At the PBE0 level, orthorhombic Ba2YCu4O8 (space group Cmmm, orthorhombic) shows a calculated band gap of 0.00 eV.
According to G0W0 from HSE06, Na2Zn3(SeO3)4 (space group C2/c) (on the r2SCAN structure) has a calculated least direct gap of 6.85 eV.